First-principles data

wurtzite AlN with Zn on 16.7% of the cation sites and Hf on 16.7% of the cation sites, (0001) film at +3% biaxial strain, one quasi-random Al32Zn8Hf8N48 cell, single domain by r2SCAN meta-GGA (remark: the same calculation in r2SCAN+rVV10 missed its lab check) -> piezoelectric constant d33,f of a clamped film (along its normal) 14.84 pm/V